formula  symmetry  measured  functional  result
TiMnH7  R3m  -  PBE  mass density 3.30 g cm⁻³; E_compound − E_competing phases 138 meV/atom; cohesive energy of the solid 2.82 eV per atom
AlO(OH)  Pmn21  AlO(OH) (boehmite, Cmcm): formation enthalpy = -986.8 kJ/mol (298 K)  r²SCAN  formation energy from the elements -2.48 eV per atom
TaCo2B3  P6/mmm  -  r²SCAN  formation energy from the elements -0.12 eV per atom
BaMnO2Cl  Cmcm  -  r2SCAN+U  maximum local magnetic moment 3.22 μ_B; magnetization 0.00 T; energy of the lowest non-ferromagnetic order relative to the ferromagnetic state -44.5 meV per magnetic atom
GeI2Br  C2/m  -  r2SCAN+D4  theoretical band gap 2.33 eV
CsLiHgS2  I-4m2  -  HSE06  theoretical band gap 2.22 eV
LiCoSe2  P-3m1  -  HSE06  theoretical minimum vertical gap between the valence and conduction bands 1.74 eV
CaMn4O8  Cm  -  r²SCAN  mean atomic volume 10.9 Å^3/atom
TeOF2  P21  -  r2SCAN+rVV10  mass density 4.92 g cm⁻³; E_compound − E_competing phases 41 meV/atom; cohesive energy of the solid 3.61 eV per atom
Nd2CrN3  Immm  -  r2SCAN linear response, mean field  mean-field T_N from linear-response exchange constants 1278 K
Sc4RhCd  F-43m  -  r²SCAN  formation energy from the elements -0.50 eV per atom
K2MgMo2O8·2H2O  P-1  -  G0W0@r2SCAN, before the exciton  theoretical QP gap E_g (G₀W₀, no e–h interaction) 7.46 eV
AlTiN2  R-3m  -  PBE  formation energy from the elements -1.33 eV per atom
MgAl2Se4  I-4  -  HSE06  theoretical minimum vertical gap between the valence and conduction bands 3.78 eV
KIF  I4/mmm  -  HSE06  theoretical band gap 1.99 eV
ZrIBr  P21/m  -  r²SCAN  ε_∞ (r2SCAN) 12.06